DFT results

| crystal | symmetry | system | method | remark | result | expt. |
|---|---|---|---|---|---|---|
| MgInBr3 | Pnma | (001) surface, 15.1 Å film | DFT-PBEsol | - | conduction band minimum below the vacuum level 3.8 eV | - |
| Mg2Zn4S5Te | Cm | - | DFT (r2SCAN) | - | average electron effective mass 0.21 m0 | - |
| stibnite antimony trisulfide | Pnma | - | r2SCANh | - | computed largest energy gap near the Fermi level 1.921 eV; computed HOMO-LUMO gap 1.921 eV | band gap 1.78 eV (298 K, direct) |
| SrSi6 | Cmcm | Ni substituting for Si (site 2 of 3), 1 in every 36 substituted | r2SCAN+rVV10 | - | electronic DOS in a window of about ±0.4 eV centered on the Fermi energy 0.276 states/eV per atom | - |
| Ta2WMn | - | (100) surface slab, thickness ≈ 9 Å, indexed as {110} in the underlying cubic cell, Re substituted for the outermost Mn | HSE12s+SOC | - | computed bandgap energy 0.0 eV | - |
| HfPd4Zn5 | P4/mmm | (110) surface, t_film = 8.7 Å | DFT (LDA) | - | workfunction 4.6 eV | - |
| V4CrRh | P2/m | - | DFT (r2SCAN) | - | average volume per atom 13 A^3/atom | - |
| Na3NpO4 | Fmmm | N substituting for O (site 2 of 3), 1 in every 16 substituted | HLE16 | doubtful | net spin magnetization integrated over the cell 6.999 μ_B; highest spin magnetic moment among all atomic sites 2.826 μ_B | - |
| In3Ga2P5 | Imm2 | (100) surface, 8.0 Å film | hybrid DFT (HSE06) | - | IP 5.7 eV | - |
| cubic barium disilicide | - | As substituting for Si, 1 in every 16 substituted | BLYP | doubtful | net spin magnetization integrated over the cell 0.277 μ_B; highest spin magnetic moment among all atomic sites 0.012 μ_B | - |
| CrPt5 | Cm | - | PET-OMat-S (machine-learned potential) | - | incompressibility 199 GPa | - |
| Y2CuZnAs2O2 | P-4m2 | neutral As vacancy, relative to the pure elements, supercell of 32 atoms | r2SCAN+SOC | doubtful: it includes the strain energy of another functional's geometry | ΔE_f 1.6 eV | - |